Simulation summary

Mo2Cr3Fe intermetallic [R-3m], uniaxial [11-20] strain of +3%, laterally clamped
functional: DFT (PBEsol)
density of states within about 0.2 eV of the Fermi level: 1.552 states/eV per atom
energy relative to the unstrained cell: 14.41 meV/atom
uniaxial stress, positive in tension: 11.74 GPa

Nb2CrZn intermetallic [P4/mmm]
functional: HSE06 hybrid DFT
density of states within about 0.2 eV of the Fermi level: 0.301 states/eV per atom
shear modulus (Hill average): 64.64 GPa
Young's modulus (Hill average): 173.1 GPa
elastic constant C11: 312.9 GPa
elastic constant C12: 114.1 GPa
elastic constant C13: 137.5 GPa

hafnium zirconium germanide (HfZrGe) [P4/nmm]
functional: DFT-LDA
density of states within about 0.2 eV of the Fermi level: 0.551 states/eV per atom

Ba2LiAuAs2 [P-6m2]
functional: DFT (PBEsol)
density of states within about 0.2 eV of the Fermi level: 0.025 states/eV per atom
shear modulus (Hill average): 31.56 GPa
Young's modulus (Hill average): 78.02 GPa
elastic constant C11: 105.6 GPa
elastic constant C12: 33.99 GPa
elastic constant C13: 26.63 GPa